Calculated properties

## gas-phase dissociative electron attachment e⁻ + c-C4H2F4 → C4H2F3 (SMILES F[C]1C=CC1(F)F) + F⁻, parent molecule: 3,3,4,4-tetrafluorocyclobutene
B2GP-PLYP-D3(BJ)//ωB97X-D3(BJ) results
remark: not checked against measurements
thermochemical onset at 0 K: 1.50 eV

## amorphous 1:3:2 indium-gallium-zinc oxide, In atom (bonded to 5 O; 3.94 Å from the defect) at an O vacancy (charge 0; the missing O was bonded to 3 Ga; nearest metals Ga at 1.4 Å, Ga at 1.6 Å, Ga at 3.3 Å, Zn at 3.3 Å and Zn at 3.3 Å)
LAK on r²SCAN geometries results
remark: such values missed their lab check, which had only other elements; a learned potential made the glass
¹¹⁵In quadrupolar coupling constant C_Q: -216 MHz

## the first transition state in the aqueous cleavage of the Si-N bond of Si(CH3)(OH)2-NHSiH3 (a cluster model of SiCN) by water, 3 further explicit waters, in pure water, associative path; at this point: Si-O forms and H transfer
ωB97M-V/SMD//B3LYP-D4 results
Si-N WBO (bond to leaving group): 0.41
q_IAO(central Si): 1.73 e
leaving-nitrogen IAO charge: -0.93 e
Wiberg bond order (WBO) of the forming silicon–oxygen bond: 0.33

## clean Si(001)-(2×1) apart from the reaction site, reaction SbH* → Sb* + H* (decomposition of an adsorbed fragment; the group's H moves to a surface Si atom that is two bonds from its site) bridging the two atoms of one dimer (Si and Si), surface supercell of 2.36 nm²
HSE06-D3(BJ)//r²SCAN+rVV10 results
remark: not checked against measurements
reaction energy (ΔE_rxn): -0.35 eV

## h-BN-like ZnO with 4.17% Cd substitution on the cation sublattice, layers constrained to be planar, 0 GPa, Zn46Cd2O48 quasirandom supercell, single configuration
DFT (LDA) results
remark: not checked against measurements
relative energy with respect to the wurtzite phase: 123.3 meV per formula unit

## gas-phase reaction Cr(CO)5(OH2) → Cr(CO)4(OH2) + CO
a collision-limit estimate on ωB97M(2)//PBE0-D3(BJ) results
remark: not checked against measurements; a structure keeps a stray imaginary mode
upper limit of log10 k∞ (k∞ in s⁻¹) at 200 °C: 2.2
upper limit of log10 k∞ (k∞ in s⁻¹) at 300 °C: 4.9
upper limit of log10 k∞ (k∞ in s⁻¹) at 400 °C: 6.8

## second intermediate in the aqueous cleavage of the Zn-O bond of Zn(OH)(H2O)2-OZn(OH)(H2O)2 (a cluster model of an oxide of In, Ga, Zn or Sn, such as IGZO or ITO) by two HF, 3 further explicit waters, etchant at 1 mol/L, its parts already together, a path on which the metal first binds the new group; at this point: with the bond whole and a new group other than water on the metal
ωB97M-V/SMD//B3LYP-D4 results
Zn-O WBO (bond to leaving group): 0.13
q_IAO(central Zn): 1.58 e
leaving-oxygen IAO charge: -0.90 e
new-bond Zn–F Wiberg index: 0.19

## thermal-mode ALD of CoAl, step 1 Co(CH2CHCH2)(CO)3, step 2 Al(CH3)3, on the CoAl(110) growth surface with both Al and Co in the terminating layer, doses: 10 Pa for 2 s then 100 Pa for 10 s, with 5 s purges
a mean-field microkinetic model on rev-vdW-DF2 (worse than guessing on published processes) results
remark: this model missed its lab check; growth from the precursor alone may be false; the model has no sink for the precursor's carbon, so any that stays limits growth; by-products leave only because the model's crowding weakens their binding; unlimited, CVD-like growth from an endless supply of gas, with solid C favoured
net areal density of Al atoms added per cycle at 200 °C: 2.1 atoms/nm²
net areal density of Co atoms added per cycle at 200 °C: 2.1 atoms/nm²

## pair of neutral F and In atoms in vacuum, different orbitals for different spins, lowest state found
scalar-relativistic r²SCAN results
N_α − N_β at R = 1.1 Å: 0.00
N_α − N_β at R = 1.2 Å: 0.00
N_α − N_β at R = 1.3 Å: 0.00
N_α − N_β at R = 1.4 Å: 0.00
N_α − N_β at R = 1.5 Å: 0.00
N_α − N_β at R = 1.6 Å: 0.00

## hexafluoroacetylacetone (enol) adsorbed on bare Cu2O(111), 0.81 intact molecules per nm²
r²SCAN+rVV10 results
remark: at best metastable, as a reacted form is lower in r2SCAN+rVV10
substrate deformation energy E_def,sub: 0.78 eV
distortion energy of the adsorbate, E_dist,ads: 1.93 eV
E_int between the deformed adsorbate and surface: -3.95 eV
non-local van der Waals contribution to the adsorption energy: -0.63 eV

## β-Si3N4(0001) with surface densities of 6.0 nm⁻² for NH2 and 6.0 nm⁻² for NH, band of the bend of NH bonded to two Si (the higher in wavenumber of 2 such; one mode per cell) at the reacting site before the step N-H* + SiMe2(NMe2)2 → N-SiMe2(NMe2)* + HNMe2, simulation cell of 1.5 nm²
r²SCAN+rVV10 results
remark: such values missed their lab check in r2SCAN+rVV10
ν̃_harm: 1213 cm⁻¹
harmonic wavenumber with deuterium substituted for hydrogen: 1017 cm⁻¹

## alpha-alumina [R-3c, No. 167], Ca incorporated on the Al sublattice (Ca_{Al}), ground-state configuration in each charge state
DFT-HSE06 results
remark: not checked against measurements
lowest diagonal component of the elastic dipole tensor in its principal axes, for charge state -1 and a Fermi level at the valence band edge (positive if it swells the crystal): 10.1 eV
middle eigenvalue of the elastic dipole tensor, charge state -1, E_F at the valence band maximum (positive for lattice expansion): 26.1 eV
largest principal value of the elastic dipole tensor in charge state -1 with the Fermi level at the VBM (positive for lattice expansion): 26.1 eV